Computed values

PBEsol predicts that the band of the O-H stretch of OH bonded to Si (one mode per cell) at the reacting site before the step O-MoOCl3* + H → O-MoOCl2* + HCl (earlier: MoOCl4 binds at O-H and loses Cl as HCl) on α-cristobalite SiO2(101) with 4.9 single silanols per nm² (1.6 nm² cell) (remark: such values missed their lab check in r2SCAN+rVV10) has a harmonic wavenumber of 3701 cm-1.